Computed values

Ti₃B₂ (space group #127) was studied in DFT (r2SCAN), where its Ti c-axis RMS displacement at 298 K equals 0.061 Å, its u_rms,⊥c(Ti, 298 K) equals 0.059 Å, its B c-axis RMS displacement at 298 K equals 0.072 Å and its u_rms,⊥c(B, 298 K) equals 0.068 Å.

Within DFT (r2SCAN), Pb₂Cu(BO₃)₂ (space group #14) is found to have a B rms displacement from equilibrium along a, ⟨u_a²⟩^(1/2), at 298 K of 0.095 Å, a u_rms(B) along b at 298 K of 0.088 Å, a B c-axis RMS displacement at 298 K of 0.093 Å, an O rms displacement from equilibrium along a, ⟨u_a²⟩^(1/2), at 298 K of 0.106 Å, a u_rms(O) along b at 298 K of 0.098 Å and an O c-axis RMS displacement at 298 K of 0.121 Å.

Ba₂MgBiAs (space group #36) was studied in r2SCAN+rVV10, where its Ba rms displacement from equilibrium along a, ⟨u_a²⟩^(1/2), at 298 K equals 0.105 Å, its u_rms(Ba) along b at 298 K equals 0.120 Å, its Ba c-axis RMS displacement at 298 K equals 0.115 Å, its Mg rms displacement from equilibrium along a, ⟨u_a²⟩^(1/2), at 298 K equals 0.108 Å, its u_rms(Mg) along b at 298 K equals 0.118 Å and its Mg c-axis RMS displacement at 298 K equals 0.122 Å.

rhombohedral YOF was studied in DFT (r2SCAN), where its Y c-axis RMS displacement at 298 K equals 0.064 Å, its u_rms,⊥c(Y, 298 K) equals 0.063 Å, its O c-axis RMS displacement at 298 K equals 0.076 Å, its u_rms,⊥c(O, 298 K) equals 0.073 Å, its F c-axis RMS displacement at 298 K equals 0.085 Å and its u_rms,⊥c(F, 298 K) equals 0.090 Å.